DFT results

Q: What does r2SCAN+rVV10 give for Na<sub>2</sub>VO<sub>2</sub>N (Pna2<sub>1</sub>)?
A: The atomic volume is 14 Å³/atom.

Q: What does r2SCAN give for NbOsSn (F-43m)?
A: The atomic volume is 20 Å³/atom.